Q: What does r²SCAN+D3(BJ) give for an atomically thin sheet of monoclinic SnPdS4 in P2/m (number of layers: 1)?
A: The E_vac − E_CBM is 5.53 eV.

Q: What does HSE06 give for the (010) monoclinic GaAuS2 surface in Cc (d_slab = 8.4 Å)?
A: The E_vac − E_CBM is 3.68 eV.

Task: estimate the r²SCAN+D3(BJ) result for a sheet of Zr2TiS3Se3 in Cm (1 layer).
Answer: E_vac − E_CBM 5.47 eV

Q: What does rVV10 give for an atomically thin sheet of rhombohedral scandium(III) iodide in R-3 (thickness of 2 layers)?
A: The E_vac − E_CBM is 4.30 eV.

Q: What does PBEsol give for the (110) tetragonal AuSrAs surface in I41md (d_slab = 4.6 Å)?
A: The E_vac − E_CBM is 3.55 eV.

Task: estimate the PBEsol result for an atomically thin sheet of CuC4N2H4Cl2.
Answer: E_vac − E_CBM 4.80 eV

Q: What does LDA give for the (100) tetragonal ZrBaN2 surface in P4/nmm (d_slab = 4.1 Å)?
A: The E_vac − E_CBM is 1.68 eV.

Q: What does r2SCAN give for the (110) surface of NaTl2AlF6 in Fm-3m (5.9 Å film)?
A: The E_vac − E_CBM is 2.41 eV.

Q: What does r2SCAN give for the (110) surface of BiTeS in C2/m (8.2 Å film)?
A: The E_vac − E_CBM is 4.21 eV.

Task: estimate the HSE06 result for the (010) monoclinic VLaOSe2 surface in C2/m (d_slab = 3.9 Å) (remark: doubtful).
Answer: E_vac − E_CBM 4.08 eV

Task: estimate the r2SCAN result for the (110) surface of YTaO4 in I41md (7.3 Å film).
Answer: E_vac − E_CBM 3.25 eV

Task: estimate the r2SCAN result for the (10-10) trigonal Pb6Se5Te surface in P-3m1 (d_slab = 11.3 Å).
Answer: E_vac − E_CBM 4.01 eV

Q: What does r2SCAN give for the (100) tetragonal SrRbCl2Br surface in P4/mbm (d_slab = 3.8 Å)?
A: The E_vac − E_CBM is 1.77 eV.

Task: estimate the r2SCAN result for a (010) surface slab of Ga3PAs2 (t_film ≈ 10 Å, surface ∥ parent {10-10}_hex).
Answer: E_vac − E_CBM 3.79 eV

Task: estimate the vdW-DF3-opt2 result for the (010) surface of GeS2 in Fdd2 (9.4 Å film).
Answer: E_vac − E_CBM 4.95 eV

Q: What does PBEsol give for the (100) orthorhombic ZnCdMgTe3 surface in Imm2 (d_slab = 8.9 Å)?
A: The E_vac − E_CBM is 3.65 eV.